Computed values

With r2SCAN with semicore states, we obtain for an O atom (bonded to 2 In, 1 Ga and 1 Zn at 1.85 to 2.38 Å) in amorphous InGaZnO$_{4}$ quenched at 3 K/ps (sample 8, generated by quenching, no defect introduced) (remark: such values missed their lab check; a learned potential made the glass) a nuclear quadrupole coupling constant C_Q of ¹⁷O of -1.67 MHz.
Calculations on the second intermediate in the aqueous cleavage of the Si-Ge bond of SiF3-GeH3 (a cluster model of SiGe) by F⁻ (3 further explicit waters, etchant at 1 mol/L, associative path; at this point: adduct) with B3LYP-D4/C-PCM yield a Si–Ge distance to the leaving group of 2.452 Å, a new Si–O bond length of 1.993 Å and an angle θ between the newly formed bond and the bond to the leaving group (LG) of 91 °.
With HSE06, we obtain for interstitial Cl in amorphous Ga-Zn oxide (Ga:Zn = 5:1) (at a site where it rests at charge -1 as a chloride ion, with Cl bonded to Zn at 2.26 Å, Ga at 2.49 Å, Zn at 2.76 Å, Fermi level at the conduction band minimum, against ½Cl2) (remark: a learned potential made the glass; not checked against measurements; one site in one model) an E^f (q = -1) of -1.11 eV.
Calculations on Bi at the Cu position ($\mathrm{Bi_{Cu}}$) in Cu$_{2}$O (Pn-3m) (optimal growth conditions for doping, Bi at -0.94 eV and Cu at 0 eV on a chemical-potential scale where the pure elements are 0) with r2SCAN with HSE06 band edges (remark: not converged with the cell's size; not checked against measurements) yield an energy of formation for net charge +2 with the electron chemical potential at the VBM of 0.58 eV, an energy of formation for net charge +1 with the electron chemical potential at the VBM of 1.16 eV, an energy of formation for net charge 0 with the electron chemical potential at the VBM of 2.23 eV, an energy of formation for net charge -1 with the electron chemical potential at the VBM of 4.02 eV, an energy of formation for net charge -2 with the electron chemical potential at the VBM of 6.17 eV and a defect formation energy at mid-gap of 2.18 eV.